trigonal Y3Mg4In7Sn4N18 in P3 by r2SCAN → elastic shear modulus 62 GPa, Young modulus 160 GPa
orthorhombic LiRu7N in Cmc21 by r2SCAN → density 10.71 g cm⁻³, energy relative to the most stable decomposition products 42 meV/atom, cohesive energy 5.67 eV/atom, electronic density of states at the Fermi level N(EF) 0.62 per eV per atom